Simulation summary

r2SCAN gives Mg2PdAg intermetallic [Fm-3m] a σ_abs/V for a small spherical nanoparticle in water at λ = 400–700 nm of 28 μm²/μm³ and a σ_abs/V for a small spherical nanoparticle in water at λ = 700–1350 nm of 0.83 μm²/μm³. r2SCAN predicts that the palladium bismuth arsenide Pd8Bi2As [C2/m] has a R(450 nm) of 50 %, a R(550 nm) of 56 %, a R(633 nm) of 58 % and a R(650 nm) of 59 %. r2SCAN predicts that the titanium rhodium boride Ti2Rh6B [Fm-3m] has an intraband plasma frequency of 4.57 eV, a root-mean-square Fermi velocity of 4.41 ×10⁵ m/s and a λ × ρ0 of 11.0 ×10⁻¹⁶ Ω m². r2SCAN predicts that Mg5In [P-62m] has a mean Mg Bader volume of 13.4 Å³ and a mean In Bader volume of 54.7 Å³. r2SCAN predicts that the manganese titanium selenide MnTi5Se10 [P-1] has a stiffness matrix element C11 of 120 GPa, a stiffness matrix element C12 of 19.6 GPa, a stiffness matrix element C13 of 25.9 GPa, a stiffness matrix element C22 of 61.7 GPa, a stiffness matrix element C23 of 27.5 GPa and a stiffness matrix element C33 of 95.8 GPa. r2SCAN+rVV10 predicts that PdBiSb [P21/m] has a Bi quadrupolar coupling constant CQ (absolute value) of 60.0 MHz, a highest zero-field quadrupole resonance frequency of the Bi nuclei of 9.55 MHz, an electric field gradient (EFG) Vzz at antimony nuclei of 7.13 ×10²¹ V/m², a Sb quadrupolar asymmetry parameter ηQ of 0.36, a Sb quadrupolar coupling constant CQ (absolute value) of 93.6 MHz and a highest zero-field quadrupole resonance frequency of the Sb nuclei of 27.4 MHz. r2SCAN gives Zr3Cu2Zn4 intermetallic [Cccm] a ΔHf of -0.3 eV atom⁻¹. HSE06 gives KZnRhF6 [Imma] a theoretical band gap Eg of 3.7 eV.